potassium fluoride(110) surface (Fm3̄m), d_slab = 9.4 Å / HSE06@PBE / EA: 0.77 eV
V₂NbN₃ (P6̄m2), neutral niobium monovacancy, pure-element reservoirs, 24-atom supercell / PBE / defect formation enthalpy ΔHf: 3.31 eV
Ga3NPAs (P3m1) / PBE / density of states within about 0.4 eV of the Fermi energy: 0.082 states/eV per atom
MnCoPd₃Pt₃ (P4̄m2) / r2SCAN / density of states within about 0.4 eV of the Fermi energy: 0.709 states/eV per atom / spin polarisation in the vicinity of the Fermi level: -14.10 % / maximum spin magnetic moment on a single atom: 4.029 μB